First-principles data

r2SCAN gives a Ga atom (neighbours O at 1.83, 1.87 and 1.88 Å; H at 1.58 Å; nearest metal In at 3.04 Å; 1.58 Å from the defect) at an O vacancy holding one H (charge -1; as H on metal; the missing O was bonded to 1 Ga and 3 Zn; nearest metals Zn at 1.7 Å, Ga at 2.1 Å, Zn at 2.5 Å, Zn at 2.8 Å and In at 2.8 Å) in amorphous In-Ga-Zn-O (In:Ga:Zn = 2:1:2) (remark: such values missed their lab check; a learned potential made the glass; it may ionize in a larger cell; metals trap two of the electrons, and in HSE06 such forms are almost never as stable as charge +1) a gallium-71 quadrupolar coupling C_Q of 19.1 MHz and an EFG asymmetry parameter η of 0.79.

r2SCAN with semicore states gives a Ga atom (bonded to 4 O at 1.80 to 1.92 Å) (the lower in coupling of 2 such) in amorphous In-Ga-Zn-O (In:Ga:Zn = 2:3:1) (pristine, quenched model 3) (remark: such values missed their lab check; a learned potential made the glass) a gallium-71 quadrupolar coupling C_Q of 20.2 MHz.

r2SCAN with semicore states gives a Ga atom (bonded to 4 O at 1.80 to 1.89 Å) in amorphous Ga-Zn oxide (Ga:Zn = 1:1) (defect-free, quenched sample 8) (remark: such values missed their lab check; a learned potential made the glass) a gallium-71 quadrupolar coupling C_Q of -18.1 MHz.

r2SCAN gives a Ga atom (bonded to 4 O; 3.09 Å from the defect) at interstitial H (charge -1; as a hydroxyl; nearest metals Ga at 2.6 Å, Ga at 2.6 Å, Ga at 2.8 Å, Ga at 2.8 Å and In at 3.0 Å) in amorphous oxide of In and Ga in the atomic ratio 1:5 (remark: such values missed their lab check; a learned potential made the glass; the structure isn't a minimum in HSE06; metals trap two of the electrons, and in HSE06 such forms are almost never as stable as charge +1; includes a lasting rearrangement of the glass) a gallium-71 quadrupolar coupling C_Q of 14.1 MHz and an EFG asymmetry parameter η of 0.63.

LAK on r2SCAN geometries gives a Ga atom (bonded to 4 O; to 5 O without the defect; 2.03 Å from the defect) at an O vacancy (charge +2; the missing O was bonded to 2 In and 2 Ga; nearest metals Ga at 2.0 Å, Ga at 2.1 Å, In at 2.4 Å, In at 2.5 Å and Ga at 3.2 Å) in amorphous oxide of In and Ga in the atomic ratio 1:1 (remark: such values missed their lab check; a learned potential made the glass) a gallium-71 quadrupolar coupling C_Q of -19.4 MHz.

r2SCAN with semicore states gives a Ga atom (bonded to 4 O at 1.79 to 1.92 Å) in amorphous Ga2O3 (defect-free, quenched sample 8) (remark: such values missed their lab check; a learned potential made the glass) a gallium-71 quadrupolar coupling C_Q of 15.8 MHz.

LAK on r2SCAN geometries gives a Ga atom (neighbours O at 1.85, 1.85, 2.03 and 2.13 Å; H at 1.64 Å; nearest metal In at 3.03 Å; 1.64 Å from the defect) at an O vacancy holding one H (charge +1; as H on metal; the missing O was bonded to 3 In and 1 Ga; nearest metals Ga at 1.8 Å, In at 2.2 Å, In at 2.5 Å, In at 2.8 Å and In at 3.6 Å) in amorphous In-Ga-Zn oxide (In:Ga:Zn = 10:1:1) (remark: such values missed their lab check; a learned potential made the glass; the structure isn't a minimum in HSE06) a gallium-71 quadrupolar coupling C_Q of 17.4 MHz and an EFG asymmetry parameter η of 0.45.

LAK on r2SCAN geometries predicts that a Ga atom (bonded to 5 O; 3.61 Å from the defect) at an O vacancy holding one H (charge -1; as H on metal; the missing O was bonded to 2 Ga and 2 Zn; nearest metals Zn at 1.6 Å, Ga at 1.8 Å, Ga at 2.1 Å, Zn at 2.2 Å and Ga at 3.2 Å) in amorphous oxide of Ga and Zn in the atomic ratio 5:1 (remark: such values missed their lab check; a learned potential made the glass; metals trap two of the electrons) has a gallium-71 quadrupolar coupling C_Q of 20.4 MHz.

HSE06 on r2SCAN geometries predicts that a Ga atom (bonded to 4 O; 3.72 Å from the defect) at interstitial H (charge -1; as a hydroxyl; nearest metals Zn at 2.3 Å, Zn at 2.4 Å, Ga at 2.6 Å, Zn at 2.6 Å and In at 3.0 Å) in amorphous In-Ga-Zn oxide (In:Ga:Zn = 1:3:6) (remark: such values missed their lab check; a learned potential made the glass; metals trap two of the electrons, and in HSE06 such forms are almost never as stable as charge +1; includes a lasting rearrangement of the glass; the sign means little, as η is near 1) has a gallium-71 quadrupolar coupling C_Q of -7.9 MHz.

LAK on r2SCAN geometries gives a Ga atom (bonded to 4 O; 3.03 Å from the defect) at interstitial H (charge -1; as a hydroxyl; nearest metals Zn at 2.5 Å, Zn at 2.5 Å, Zn at 2.6 Å, Zn at 2.6 Å and Zn at 2.9 Å) in amorphous Ga-Zn oxide (Ga:Zn = 1:5) (remark: such values missed their lab check; a learned potential made the glass; it may ionize in a larger cell; metals trap two of the electrons, and in HSE06 such forms are almost never as stable as charge +1; includes a lasting rearrangement of the glass) a gallium-71 quadrupolar coupling C_Q of -16.0 MHz.

LAK on r2SCAN geometries gives a Ga atom (bonded to 5 O at 1.84 to 2.06 Å) in amorphous oxide of In and Ga in the atomic ratio 2:1 (pristine, quenched model 6) (remark: such values missed their lab check; a learned potential made the glass) a gallium-71 quadrupolar coupling C_Q of 13.8 MHz.

r2SCAN gives a Ga atom (bonded to 5 O; 3.66 Å from the defect) at an O vacancy holding one H (charge -1; as H on metal; the missing O was bonded to 3 Ga and 1 Zn; nearest metals Ga at 1.5 Å, Ga at 1.8 Å, Zn at 2.2 Å, Ga at 2.4 Å and Zn at 3.4 Å) in amorphous In-Ga-Zn-O (In:Ga:Zn = 1:4:1) (remark: such values missed their lab check; a learned potential made the glass; it may ionize in a larger cell; metals trap two of the electrons, and in HSE06 such forms are almost never as stable as charge +1) a gallium-71 quadrupolar coupling C_Q of 16.9 MHz and an EFG asymmetry parameter η of 0.23.

r2SCAN with semicore states predicts that a Ga atom (bonded to 5 O at 1.91 to 1.99 Å) in amorphous In-Ga-Zn-O (In:Ga:Zn = 4:1:1) (pristine, quenched model 5) (remark: such values missed their lab check; a learned potential made the glass) has a gallium-71 quadrupolar coupling C_Q of 11.1 MHz.

LAK on r2SCAN geometries predicts that a Ga atom (with a share of the trapped electrons; neighbours O at 1.90, 1.93 and 1.94 Å; nearest metal Ga at 2.62 Å; 1.71 Å from the defect) at an O vacancy with one H 2.3 Å away (charge -1; as H on metal; the missing O was bonded to 1 In and 3 Ga; the metals nearest to the vacant site are Ga at 1.6 Å, Ga at 1.7 Å, Ga at 2.3 Å, In at 2.7 Å and Ga at 3.3 Å) in amorphous oxide of In and Ga in the atomic ratio 1:2 (remark: such values missed their lab check; a learned potential made the glass; metals trap two of the electrons, and in HSE06 such forms are almost never as stable as charge +1; the sign means little, as η is near 1) has a gallium-71 quadrupolar coupling C_Q of -18.6 MHz and an EFG asymmetry parameter η of 0.96.

LAK on r2SCAN geometries gives a Ga atom (bonded to 4 O; to 5 O without the defect; 1.90 Å from the defect) at an O vacancy (charge 0; the missing O was bonded to 2 Ga and 2 Zn; nearest metals Ga at 1.5 Å, Zn at 1.5 Å, Ga at 1.9 Å, Zn at 2.9 Å and Ga at 3.5 Å) in amorphous oxide of Ga and Zn in the atomic ratio 1:2 (remark: such values missed their lab check; a learned potential made the glass) a gallium-71 quadrupolar coupling C_Q of -13.8 MHz.

r2SCAN gives a Ga atom (bonded to 5 O; 2.58 Å from the defect) at an O vacancy (charge 0; the missing O was bonded to 1 In, 1 Ga and 1 Zn; nearest metals Zn at 1.5 Å, In at 1.6 Å, Ga at 2.6 Å, Ga at 3.3 Å and In at 3.7 Å) in a-InGaZnO4 obtained at a quenching rate of 3 K ps⁻¹ (remark: such values missed their lab check; a learned potential made the glass) a gallium-71 quadrupolar coupling C_Q of 24.4 MHz and an EFG asymmetry parameter η of 0.51.

LAK on r2SCAN geometries gives a Ga atom (bonded to 4 O at 1.83 to 1.87 Å) in amorphous In-Ga-Zn-O (In:Ga:Zn = 1:1:4) (pristine, quenched model 5) (remark: such values missed their lab check; a learned potential made the glass) a gallium-71 quadrupolar coupling C_Q of 7.9 MHz.

HSE06 on r2SCAN geometries predicts that a Ga atom (bonded to 5 O; 3.99 Å from the defect) at an O vacancy holding one H (charge +1; as H on metal; the missing O was bonded to 2 In and 1 Ga; nearest metals Ga at 1.9 Å, In at 2.3 Å, In at 2.3 Å, Zn at 3.0 Å and In at 3.7 Å) in amorphous In-Ga-Zn-O (In:Ga:Zn = 1:2:1) (remark: such values missed their lab check; a learned potential made the glass) has a gallium-71 quadrupolar coupling C_Q of -19.2 MHz.

r2SCAN gives a Ga atom (bonded to 4 O; 2.23 Å from the defect) at interstitial H (charge +1; as a hydroxyl; nearest metals Ga at 2.2 Å, Ga at 2.4 Å, Ga at 2.6 Å, Ga at 3.1 Å and Zn at 3.3 Å) in amorphous Ga-Zn oxide (Ga:Zn = 2:1) (remark: such values missed their lab check; a learned potential made the glass) a gallium-71 quadrupolar coupling C_Q of -11.1 MHz and an EFG asymmetry parameter η of 0.71.

LAK on r2SCAN geometries predicts that a Ga atom (bonded to 4 O at 1.84 to 1.93 Å) in amorphous In-Ga-Zn-O (In:Ga:Zn = 3:2:1) (pristine, quenched model 8) (remark: such values missed their lab check; a learned potential made the glass) has a gallium-71 quadrupolar coupling C_Q of 8.2 MHz.

HSE06 on r2SCAN geometries predicts that a Ga atom (bonded to 4 O; 3.74 Å from the defect) at an O vacancy holding one H (charge +1; as H on metal; the missing O was bonded to 3 In and 1 Ga; nearest metals In at 2.1 Å, In at 2.1 Å, Ga at 2.4 Å, In at 2.6 Å and In at 3.6 Å) in amorphous In-Ga oxide (In:Ga = 3:1) (remark: such values missed their lab check; a learned potential made the glass) has a gallium-71 quadrupolar coupling C_Q of 18.1 MHz.

r2SCAN predicts that a Ga atom (bonded to 4 O; 3.66 Å from the defect) at an O vacancy with one H 2.2 Å away (charge -1; as H on metal; the missing O was bonded to 3 Ga; the metals nearest to the vacant site are Ga at 1.6 Å, Ga at 1.6 Å, Ga at 2.5 Å, Ga at 3.2 Å and Ga at 3.3 Å) in amorphous In-Ga-Zn-O (In:Ga:Zn = 1:3:2) (remark: such values missed their lab check; a learned potential made the glass; metals trap two of the electrons, and in HSE06 such forms are almost never as stable as charge +1) has a gallium-71 quadrupolar coupling C_Q of 28.0 MHz and an EFG asymmetry parameter η of 0.56.

LAK on r2SCAN geometries predicts that a Ga atom (bonded to 4 O at 1.81 to 1.90 Å) (the lower in coupling of 2 such) in amorphous In-Ga-Zn oxide (In:Ga:Zn = 3:1:1) (defect-free, quenched sample 6) (remark: such values missed their lab check; a learned potential made the glass) has a gallium-71 quadrupolar coupling C_Q of -21.8 MHz.